Simulation summary

| crystal | system | theory | remark | result |
|---|---|---|---|---|
| free-standing (100) slab of tetragonal (P42/nmc) HfO2 with 8 cation layers | reference cell for hkl: 3.6 × 3.6 × 5.2 Å, O → NH substitutions per face: 1 per 37 Å² | HSE06 on r2SCAN+rVV10 geometries | not checked against measurements; the film left that phase as it relaxed, and what it became depends on the search; rough, as the bare film leaves this phase | substitution energy relative to the clean slab, per O replaced by NH, with NH3 as reactant and H2O as by-product (negative if exothermic) 1.135 eV |
| substrate-free ZrO2 film with a thickness of 12 cation layers, cut parallel to the (001) plane of the polar Pca21 crystal | polar axis along c, 2 H2O adsorbed on each surface and 1 H⁺ transferred from the positive to the negative surface per 27 Å² cell | LDA on r2SCAN+rVV10 geometries | not checked against measurements; rough, as the bare film leaves this phase | total adsorption energy E_ads of H2O per cell, referenced to the clean film (negative = exothermic) -7.471 eV |
| substrate-free Hf0.5Zr0.5O2 film with a thickness of 6 cation layers, cut parallel to the (001) plane of the polar Pca21 crystal | polar axis along c, alternating Hf/Zr layers, uptake of 1 HF per 26 Å² on each face, face polarity labels taken from the as-cut slab | one-shot HSE06 on r2SCAN+rVV10 orbitals and geometries | not checked against measurements; the film left that phase as it relaxed, and what it became depends on the search; rough, as the bare film leaves this phase | E_ads per HF on the clean slab (negative if exothermic) -1.759 eV |